crystal  system  theory  Cu-O bond length (central atom to ligand) [angstrom]  Cu-C bond length (central atom to ligand) [angstrom]  q_IAO of the central Cu [e]  atoms-in-molecules (AIM) charge of the central Cu atom [e]
gaseous Cu(acac)(CO)  acac: acetylacetonato  PBE0-D3(BJ)  1.923  1.765  0.85  0.80